First-principles data

PBE+U gives LuO<sub>6</sub>TeV in P-31c an a of 5.285 angstrom and a lattice parameter c of 9.365 angstrom.

LDA predicts that YbGeP2 in P3m1 (at 1 GPa) has a N(E) within ~0.2 eV of E<sub>F</sub> of 1.004 states/eV per atom and a Fermi-surface average of v<sub>F</sub> of 1.452 10⁵ m/s.

HSE06@PBE predicts that a sheet of Cd3ZnI8 has an ionization potential (IP) of 6.64 eV.

PBEsol predicts that Al<sub>3</sub>Nb<sub>2</sub>Sc<sub>2</sub> in P6/mmm has a volume per atom of 17.8 Å³/atom.